Simulation summary

With r2SCAN+SOC, we obtain for AuCu4In2Sn [Pmm2, no. 25] (remark: doubtful: it includes the strain energy of another functional's geometry) an energy relative to the composition-weighted average of AuCu4Sn3 and AuCu4In3 in their Pmm2 forms of -9.269 meV atom⁻¹.